One Ar atom in Zr2Al2O7 glass (at one cell's bottleneck, in a ring of 4 Al, 1 Zr and 5 O atoms, centred 2.17 Å from the nearest atom of the undisturbed glass, closest contact Ar to O 2.39 Å) was studied in r2SCAN+rVV10 (remark: a learned potential made the glass; bonds of the glass change; a lower path may be missing), where its length of the hop over the barrier equals 1.4 Å, its largest net move of an atom of the glass in the hop over the barrier equals 2.4 Å, its barrier of that single hop from its shallower side (at coarser settings) equals 1.40 eV and its barrier of that single hop from its deeper side (at coarser settings) equals 1.86 eV.

Within ωB97M-V/SMD//B3LYP-D4, the cleavage of the Si-H bond of Si(GeH3)3-H (a cluster model of SiGe) by HF with H3O⁺ in aqueous solution (3 further explicit waters, etchant at 1 mol/L, its parts already together, direct path with no adduct) (remark: this method missed its lab check) is found to have a Gibbs energy of the reactant complex relative to the separated reactants (25 °C) of 30.6 kJ/mol, a Gibbs energy of the transition state relative to the separated reactants (Si-F forms, Si-H breaks and 3 H transfers, 25 °C) of 108.8 kJ/mol and a Gibbs energy of the product complex relative to the separated reactants (25 °C) of -33.7 kJ/mol.

Within HSE06, an O vacancy near the interface of SiO2 on strain-relaxed Si0.25Ge0.75(001) (1.4 Å into the amorphous SiO2 from interface 1, total charge 0, reaction: Si-Si + H2 → Si-H + H-Si) (remark: one path at one site in one model; the products have a lower arrangement; not checked against measurements) is found to have an energy of the final state relative to the neutral site alone and H2 in the gas of 0.88 eV.

Within r2SCAN+rVV10, monoclinic (P21/c) HfO2 with Al on 3.12% of the cation sites and P on 3.12% of the cation sites (stress-free, one quasi-random Hf30AlPO64 cell) is found to have a mean Bader charge of Al of 2.60 e, a mean Bader charge of Hf of 2.72 e, a mean Bader charge of P of 3.85 e and a mean Bader charge of O of -1.38 e.

A substitutional Mn impurity at the Si site (Mn_Si) in zinc-blende SiC (3C polytype, charge 0, spin 3/2, about Cs symmetry, nucleus: Si with 4 C at 1.88 to 1.89 Å, 3.08 Å from the atom with the most spin, mean of 2 alike) was studied in HSE06 (remark: the isotropic part lacks core polarization), where its principal ²⁹Si hyperfine value (smallest in size) equals -8.83 MHz, its principal ²⁹Si hyperfine value (middle in size) equals -9.00 MHz and its principal ²⁹Si hyperfine value (largest in size) equals -11.2 MHz.

A Zn atom (bonded to 4 O; 3.93 Å from the defect) at an O vacancy holding one H (charge +1; as H on metal; the missing O was bonded to 2 In, 1 Ga and 1 Zn; nearest metals Ga at 1.7 Å, In at 2.2 Å, In at 2.5 Å, Zn at 2.5 Å and Ga at 3.2 Å) in amorphous In-Ga-Zn-O (In:Ga:Zn = 2:1:3) was studied in LAK on r2SCAN geometries (remark: such values missed their lab check; a learned potential made the glass), where its quadrupole coupling C_Q of ⁶⁷Zn equals -20.5 MHz.

Within HSE06 ΔSCF on r2SCAN+rVV10 geometries, a surface Si atom (bonded to N and 2 Si, and to O of the adsorbate; 1.6 Å below the adsorbate-free surface's top heavy atom) beside reacted CO2 (inserted into a surface Si-Si bond) on Si(100)-(2×1), with one NH2 and one H on each dimer, and every NH2 on the same side of the row (coverage 0.85 per nm²) (remark: other products may be lower) is found to have a core-level Si 2p3/2 binding energy (from the vacuum level of the adsorbate-free surface, calibrated to one measured line) of 104.88 eV and a core-level Si 2p3/2 binding-energy shift (relative to the substrate's own line) of 1.53 eV.

a (001) superlattice of perovskite SrTiO3 and CaTiO3 (3 and 1 cation planes in turn, stress-free, space group Pmc21, pseudocubic axes a ≤ b, single domain at 0 K and fixed strain) was studied in LDA (remark: the same calculation in r2SCAN+rVV10 missed its lab check; functionals disagree over twofold along one direction; the cell is polar, so this may be a frozen ferroelectric's response; omits the quantum motion that keeps real SrTiO3 non-polar), where its mean static permittivity equals 176, its static permittivity normal to the layers equals 248, its static permittivity along a equals 140, its static permittivity along b equals 140 and its static permittivity along c equals 248.

Within RPBE on rescaled r2SCAN geometries, an interstitial hydrogen atom paired with a substitutional phosphorus atom on the molybdenum site in Mo [Im-3m] (108-site supercell) (remark: not checked against measurements) is found to have a binding energy (of the most stable configuration found, positive if they attract) of 0.063 eV.

One impact of a neutral 25 eV Ar atom on bare anatase TiO2(101) (incident along the normal, aimed at a point 0.1 Å from the highest Ti atom, on a line that passes 1.58 Å from O at the top and 0.10 Å from Ti 0.9 Å below the top, slab at 0 K) was studied in r2SCAN molecular dynamics (remark: not checked against measurements; one trajectory, not a mean), where its kinetic energy of the reflected Ar equals 2.80 eV, its share of its energy that the reflected Ar keeps equals 11.2 %, its exit angle of the reflected Ar (from the normal) equals 33 degrees and its scattering angle of the reflected Ar (from its incident direction) equals 147 degrees.

OH on Te's site in free-standing monolayer GaTe was studied in r2SCAN+rVV10 (remark: a lower bound, as the guest's own compounds aren't counted; not checked against measurements), where its formation energy when neutral (Ga-rich, with O from O2 gas and H from H2 gas) equals -1.66 eV and its formation energy when neutral (Te-rich, with O from O2 gas and H from H2 gas) equals -0.95 eV.

A defect pair of a substitutional S impurity at the N site and a substitutional Be impurity at the Al site (S_N–Be_Al) in AlN (charge +1, spin 1/2, about Cs symmetry, nucleus: Al with 4 N at 1.89 to 1.90 Å, 1.9 Å from the atom with the most spin) was studied in PBEsol on HSE06 geometries (remark: the isotropic part lacks core polarization), where its isotropic ²⁷Al hyperfine coupling a equals -20.3 MHz and its axial ²⁷Al hyperfine coupling b (A∥ = a + 2b) equals 0.60 MHz.

Within r2SCAN-D4/SMD//B3LYP-D4, the acid hydrolysis of the Si–Cl bond in Si(SiH3)3–Cl (a cluster model of halogen-etched silicon) by H3O⁺ in aqueous solution (no further explicit waters, etchant at 1 mol/L, direct path with no adduct) (remark: this method missed its lab check; with so few waters the separated reactants lie too high, so the etchant seems too reactive) is found to have a Gibbs energy of the reactant complex relative to the separated reactants (25 °C) of 29.7 kJ/mol, a Gibbs energy of the transition state relative to the separated reactants (Si-O forms, Si-Cl breaks and H transfer, 25 °C) of 184.7 kJ/mol and a Gibbs energy of the product complex relative to the separated reactants (25 °C) of 72.0 kJ/mol.

Within rev-vdW-DF2, SiF3N(CH3)2 adsorbed on Si-terminated Mo5Si3(110) (remark: this method missed its lab check on binding energies) is found to have a harmonic free energy of adsorption at 10 Pa (200 °C) of 0.78 eV, a harmonic free energy of adsorption at 10 Pa (300 °C) of 1.02 eV and a harmonic free energy of adsorption at 10 Pa (400 °C) of 1.27 eV.

gaseous HfH4 (name: hafnium tetrahydride) was studied in binary-encounter-Bethe (BEB) theory on G0W0 levels//ωB97X-D3(BJ) (remark: not checked against measurements), where its electron-impact ionization rate coefficient (Maxwellian electrons, kT = 2 eV) equals 2.3e-16 m³/s, its electron-impact ionization rate coefficient (Maxwellian electrons, kT = 3 eV) equals 2e-15 m³/s, its electron-impact ionization rate coefficient (Maxwellian electrons, kT = 5 eV) equals 1.3e-14 m³/s and its electron-impact ionization rate coefficient (Maxwellian electrons, kT = 10 eV) equals 5.9e-14 m³/s.

Within r2SCAN+rVV10, the band of the up-and-down vibration of H bonded to three Rh (one mode per cell) at the reacting site after the step H2O → OH* + H* (H2O dissociates at a bond to H) on pristine Rh(111) slab (1.0 nm² cell) (remark: not checked against measurements; the product may have lower forms) is found to have an infrared intensity (per cell, field normal to the surface) of 0.4 km/mol.

Within transition-state theory on RPBE with r2SCAN+rVV10's prefactor, a single aluminum adatom at the B-type step edge, with its triangular microfacet, on magnesium (0001) (remark: the same calculation in r2SCAN+rVV10 missed its lab check on barriers; the adatom is metastable, as it's lower once it enters or rearranges the surface; the prefactor is assumed, and may be tenfold off; only a scale, as the barrier is under 3 kT) is found to have a rate per path of descending the step by exchange (25 °C) of 1.8e+12 s⁻¹, a rate per path of descending the step by exchange (100 °C) of 1.8e+12 s⁻¹, a rate per path of descending the step by exchange (250 °C) of 1.9e+12 s⁻¹ and a rate per path of descending the step by exchange (400 °C) of 1.9e+12 s⁻¹.

Within r2SCAN+rVV10 on rev-vdW-DF2 geometries, an ordered monolayer of the carboxylic acid C12H25NO2 (R-COOH → RCOO* + ½ H2, R = 11-aminoundecyl) on bare Ta(110) (3.72 molecules per nm², 2 per cell) (remark: not checked against measurements; a carboxylate has bent over, and binds through its carbon too) is found to have a reaction energy per molecule (from the uncoated surface and the gas, negative if favourable) of -4.85 eV.

the pre-reaction complex of the gas-phase ligand exchange AlH2(CH3) + BH3 → AlH3 + BH2CH3 (singlet) was studied in ωB97M-V//ωB97X-D3(BJ) (remark: not checked against measurements), where its enthalpy at 298 K relative to the separated reactants equals -168.9 kJ/mol.

the product complex of the gas-phase protolysis InHF2 + H2 → InH2F + HF (singlet) was studied in ωB97X-D3(BJ), where its In-F distance (bond that the reaction breaks) equals 2.33 Å, its In-F Mayer bond order (bond that the reaction breaks) equals 0.28, its H-H distance (bond that the reaction breaks) equals 3.20 Å, its H-H Mayer bond order (bond that the reaction breaks) equals 0.00, its In-H distance (bond that the reaction forms) equals 1.69 Å and its In-H Mayer bond order (bond that the reaction forms) equals 0.95.

Within DD-RSH-CAM, a substitutional C impurity at the Cd site (C_Cd) in CdTe (remark: spin-orbit coupling matters here, and is left out) is found to have a transition level above valence band (+2/+1) of 0.55 eV, a transition level below conduction band (+2/+1) of 1.41 eV, a transition level above valence band (+1/0) of 0.79 eV and a transition level below conduction band (+1/0) of 1.17 eV.

Ta on Hf's site next to Zr on Hf's site in monoclinic HfO2 [P21/c] (charge -1, spin 1, about C1 symmetry, nucleus: O with 1 Zr at 2.15 Å, 2 Hf at 2.15 to 2.23 Å and 1 Ta at 2.20 Å, 2.2 Å from the atom with the most spin) was studied in HSE06, where its isotropic ¹⁷O hyperfine coupling a equals 2.11 MHz, its axial ¹⁷O hyperfine coupling b (A∥ = a + 2b) equals -2.25 MHz, its quadrupole coupling eQVzz/h of ¹⁷O equals -0.99 MHz, its field-gradient asymmetry η equals 0.17, its net spin on the atom (in its Voronoi cell) equals 0.083 electrons and its net s spin on the atom (in its PAW sphere) equals -0.001 electrons.

Within HSE06 on r2SCAN geometries, a metal with a share of the trapped electrons at interstitial H (charge -1; with two electrons trapped on metals) in amorphous In-Ga-Zn-O (In:Ga:Zn = 2:1:1) (remark: such values missed their lab check, which had only other elements; a learned potential made the glass; most sites may ionize in a larger cell; some sites aren't minima in HSE06; most sites include a lasting rearrangement of the glass; most sites are probably less stable than at charge +1) is found to have a size of the quadrupole coupling C_Q of ¹¹⁵In (mean over 45 sites where that is In) of 285 MHz, a size of the quadrupole coupling C_Q of ¹¹⁵In (lowest of 45 sites where that is In) of 125 MHz, a size of the quadrupole coupling C_Q of ¹¹⁵In (highest of 45 sites where that is In) of 541 MHz, a scatter (1σ) of the size of the quadrupole coupling C_Q of ¹¹⁵In (over 45 sites where that is In) of 95 MHz, a size of the quadrupole coupling C_Q of ¹¹⁵In (mean over the 10 sites where it's bonded to 3 O) of 351 MHz and a size of the quadrupole coupling C_Q of ¹¹⁵In (mean over the 24 sites where it's bonded to 4 O) of 272 MHz.

polar orthorhombic (Pca21) ZrO2 (clamped to the polar phase's (101) plane at -1% biaxial strain, in its own lowest orientation) was studied in r2SCAN+rVV10 (remark: not checked against measurements), where its calculated band gap equals 4.40 eV.

a free-standing ZrO2 slab (parent phase: tetragonal P42/nmc, orientation: (101), cation layers: 6) (indexed on a 3.6 × 3.6 × 5.2 Å cell, bare, doped with 2 In for Zr and 1 O vacancy per 45 Å² cell, dopants in the middle layers) was studied in PBEsol on r2SCAN+rVV10 geometries (remark: not checked against measurements; the doped film is only metastable; includes a rearrangement of a face), where its solution energy (taking up bixbyite In2O3 and giving off monoclinic ZrO2) equals 0.676 eV per In and its magnitude of the change on doping in the vacuum-level step equals 0.29 eV.

Within PBEsol, non-polar orthorhombic (Pbcn) HfO2 with Mg on 3.12% of the cation sites and Nb on 6.25% of the cation sites (stress-free, one quasi-random Hf29Nb2MgO64 cell) (remark: not checked against measurements) is found to have a shortest edge of the pseudocubic cell of 4.891 Å, a middle edge of the pseudocubic cell of 5.187 Å and a longest edge of the pseudocubic cell of 5.709 Å.

h-BN monolayer, free-standing, with a 21.8° tilt grain boundary of 5- and 7-membered rings with like-atom N-N bonds, and one Zr atom (where it lands from above, in a periodic sheet of 96 atoms) was studied in HSE06+rVV10 on r2SCAN+rVV10 geometries (remark: the cell has a second, opposite boundary), where its highest filled level relative to the vacuum (on the atom's side) equals -3.40 eV and its lowest empty level relative to the vacuum (on the atom's side) equals -2.13 eV.

Within rev-vdW-DF2 on r2SCAN+rVV10 geometries, a single Cl atom on a pristine freestanding 1H-WSe2 monolayer (at the transition state for passing through) (remark: bonds of the sheet break open; new bonds form within the sheet) is found to have a net spin moment of 1 μB.

gaseous Si(NCO)4 (name: tetrakis(isocyanato)silane) was studied in G0W0@ωB97X-D3(BJ)//ωB97X-D3(BJ), where its binding energy of occupied level 7 (counted from the highest, with levels of like energy grouped) equals 19.6 eV.

Within r2SCAN on r2SCAN+rVV10 geometries, the reaction Si-O + HCl → Si-Cl + H-O of one molecule with one Si-O bond in amorphous SiO_x (x = 1.5) in a supercell of composition Si44O66 (at one 1.63 Å bond picked as typical, with the attacked Si bonded to 3 O and 1 Si, and the leaving O to 2 Si at an angle of 146° to the bond) (remark: barely checked against measurements; the glass is a bond-switching model; probably about 0.2 eV too low, to judge by coupled cluster on molecules; the attacked bond doesn't fully break) is found to have a transition-state energy (relative to the free gas and the empty glass) of 1.60 eV and an activation barrier (from the molecule's lowest state beside the bond) of 1.16 eV.

S diffusion along the coincidence interface of Cu(111) with two sheets of 2H-MoS2 (matched at 19:12 surface cells, rotated by 6.6°, MoS2 strained by -0.2% and -0.2%) was studied in RPBE+D4 (remark: the same calculation in r2SCAN missed its lab check; an idealized interface), where its energy of the substitutional S above the most stable state of S there equals 0.00 eV and its energy of the pair of substitutional S and a vacancy on Cu sites above the most stable state of S there equals 0.49 eV.

A substitutional vanadium impurity at the Ti site in Ti2N [P42/mnm] was studied in r²SCAN (remark: not checked against measurements), where its solution energy (against bulk V and bulk Ti) equals 0.69 eV.